DFT results

BaBeP₂O₇ (C2, #5) was studied in r2SCAN, where its formation energy from the elements equals -2.8 eV/atom.
LiMgBN₂ (I4̄m2, #119) was studied in HSE06, where its V/N equals 13 Å³/atom.